Q: What does r2SCAN give for hexagonal B$_2$Fe (P6/mmm)?
A: The shear modulus of elasticity is 124.4 GPa and the elastic modulus (E) is 312 GPa.

Q: What does r2SCAN give for orthorhombic Al$_{20}$P$_{15}$Si$_4$ (Pmma)?
A: The magnetic moment per atom is 0.00 μ_B/atom.

Q: What does r2SCAN give for hexagonal Co$_3$FeNi$_2$ (P$\bar{6}$2m)?
A: The magnetic moment per atom is 1.56 μ_B/atom.

Task: estimate the r2SCAN result for Ti11N20 (P4/mmm).
Answer: E$_f$ -1.28 eV per atom

Q: What does r2SCAN give for C6 Ca1 K6 N12 Na1 Sc1 (P2/m)?
A: The magnetic moment per atom is 0.00 μ_B/atom.

Task: estimate the r2SCAN+rVV10 result for MgGa2SiAs4 (I-4).
Answer: E$_f$ -0.39 eV per atom

Q: What does PBEsol give for tetragonal AgHfLi$_2$Pt$_2$ (P4/mmm)?
A: The K$_0$ is 112 GPa.

Q: What does r2SCAN+rVV10 give for tetragonal As$_2$Ba$_4$Se (I$\bar{4}$2d)?
A: The E$_f$ is -1.69 eV per atom.